First-principles data

With LDA, we obtain for Tl substituting for In in Ba2AuInO4 in P4/mmm (1 in 4) a calculated max. energy gap near EF of 0.769 eV and a calculated energy of the lowest unoccupied state relative to the highest occupied state of 0.769 eV.
With PET-OMat-S (machine-learned potential), we obtain for Mn2FeSn in #216 a G_VRH of 54.01 GPa, a Hill Young's modulus EH of 140.0 GPa, a stiffness matrix element C11 of 147.9 GPa, a stiffness matrix element C12 of 97.56 GPa, a stiffness matrix element C44 of 89.52 GPa and a Poisson's ratio νH in the Hill approximation of 0.296.
Calculations on Ag2Cu7 in #71 with GGA-PBEsol (remark: without LO-TO splitting) yield a highest phonon wavenumber at q = 0 (without LO–TO splitting) of 252 cm-1.
Calculations on LaCrCl3F3 in #42 with HSE yield a magnetic moment of 0.38 μB per atom.
Calculations on Hf2Ti2CrN4 in #8 with HSE (remark: doubtful: it includes the strain energy of another functional's geometry) yield an E_form of -1.42 eV atom⁻¹.
Calculations on VP4 in #15 with MS1 yield an electronic density of states near the Fermi level (within about 0.2 eV) of 0.463 states/eV per atom.
With GGA-PBEsol, we obtain for a neutral N interstitial defect (N_i) in BaAuZnIn in #160 (32-atom cell) an electronic density of states near the Fermi level (within about 0.4 eV) of 0.547 states/eV per atom.
Calculations on substitutional P on the Se site (P_Se) (site 1 of 2) in LaIr4Se8 in #166 (1 in 16) with mBEEF (remark: doubtful: it includes the strain energy of another functional's geometry) yield a ΔE_sub of 0.08 eV.
Calculations on the (110) surface of Mo2IrCo in P4/mmm (5.7 Å film) with HSE (remark: doubtful: it includes the strain energy of another functional's geometry) yield a surface energy σ of 3.50 J/m2.
With HSE, we obtain for WIr2Co in #40 an electronic density of states near the Fermi level (within about 0.4 eV) of 0.305 states/eV per atom, a spin polarisation near the Fermi level of 19.20 % and a largest atomic spin magnetic moment of 1.995 μB.
With r²SCAN, we obtain for substitutional N on the O site (N_O) in AcOH in #166 (1 in 8) (remark: doubtful: the run may have ended in a false, metastable or unconverged electronic or spin state) an average distance from the dopant site to its 4 nearest neighbors of 2.535 Å.
With HSE, we obtain for the neutral Cs self-interstitial (Cs_i) in CsPbBiCl6 in #149 (27-atom cell, from the pure elements) (remark: doubtful: it includes the strain energy of another functional's geometry) an E_f of -0.54 eV.
Calculations on Ti3AuAl2 in #123 with EAM (force field) yield a stiffness matrix element C44 of 27.60 GPa, a Poisson's ratio νH in the Hill approximation of 0.358, an isotropic aggregate VP of 3.893 km/s, an isotropic aggregate VS of 1.829 km/s and a Debye temperature from elastic wave velocities of 235.1 K.
Calculations on the (11-20) surface plane of double perovskite La2FeCoO6 in #148 (8.2 Å film) with r²SCAN yield a largest atomic spin magnetic moment of 3.810 μB.
With r²SCAN, we obtain for NaCu3ZrTe2S2 in Cmm2 an effective mass of electrons of 0.90 m₀.
With r2SCAN+D3(BJ)-ATM, we obtain for IrPt4Pd3 in #12 an electronic density of states near the Fermi level (within about 0.4 eV) of 1.390 states/eV per atom.
With vdW-DF2, we obtain for substitutional O on the C site (O_C) in H-phase Ti2AlC (1 in 8) an electronic density of states near the Fermi level (within about 0.4 eV) of 0.433 states/eV per atom.
With HSE, we obtain for the (001) surface plane of BaTeSe2 in #15 (3.6 Å film) (remark: doubtful: it includes the strain energy of another functional's geometry) a surface energy σ of 0.17 J/m2.
With OFR2, we obtain for substitutional Bi on the Ge site (Bi_Ge) (site 4 of 5) in SnGe5 in #186 (1 in 40) (remark: doubtful: it includes the strain energy of another functional's geometry) a ΔE_sub of 0.83 eV.
Calculations on the (110) surface of Pt3Ag7 in Pmm2 (9.2 Å film) with vdW-DF-cx (remark: doubtful: it includes the strain energy of another functional's geometry) yield a surface energy σ of 1.49 J/m2.
Calculations on the (100) surface of Ca2HfO4 in Pbam (5.7 Å film) with HSE yield an ionisation energy of 5.92 eV.
Calculations on MnAu5In in #123 with SOGGA yield an electronic density of states near the Fermi level (within about 0.4 eV) of 0.457 states/eV per atom, a spin polarisation near the Fermi level of -24.69 % and a largest atomic spin magnetic moment of 4.085 μB.
Calculations on a neutral O vacancy defect (Vac_O) in Ra2ScPtO6 in #225 (40-atom cell, from the pure elements) with r²SCAN yield an E_f of 2.46 eV.
Calculations on the (010) surface plane of Ga2Al2NP3 in #8 (3.7 Å film) with HISS yield a calculated smallest direct gap of 3.590 eV.
Calculations on a (110) film of Mg3La4Sc (about 11 Å thick) with HSE yield an electron work function of 2.90 eV.
Calculations on a neutral Pt vacancy defect (Vac_Pt) in HfPt2O6 in #162 (27-atom cell) with OFR2 yield a calculated max. energy gap near EF of 1.300 eV and a calculated energy of the lowest unoccupied state relative to the highest occupied state of 0.000 eV.
With r²SCAN, we obtain for substitutional Al on the Co site (Al_Co) in CoNiB in #43 (1 in 8) a unit cell dimension a of 7.858 Å, a unit-cell parameter b of 9.322 Å, a lattice parameter c of 6.129 Å, an average distance from the dopant site to its 4 nearest neighbors of 2.182 Å and a change in average atomic volume of 1.960 %.
With SevenNet-0 (machine-learned potential), we obtain for Ba2Pb4HfO8 in #139 a Debye temperature from elastic wave velocities of 255.0 K.
With GGA-PBEsol, we obtain for the (110) surface plane of Pd8Si2P in #12 (11.6 Å film) an electron work function of 4.64 eV.
Calculations on substitutional W on the Ti site (W_Ti) in LaTiAlGe2 in #119 (1 in 5) with r2SCAN+D3(BJ)-ATM yield an electronic density of states near the Fermi level (within about 0.4 eV) of 0.690 states/eV per atom.
Calculations on the (110) surface plane of MgHfPtZn in #216 (9.1 Å film) with r2SCAN+D3(BJ)+SOC yield an electron work function of 4.17 eV.
Calculations on the (001) surface plane of ordered Ge0.5Si0.5O2 in #113 (11.2 Å film) with r²SCAN yield an electron affinity χ of 5.06 eV.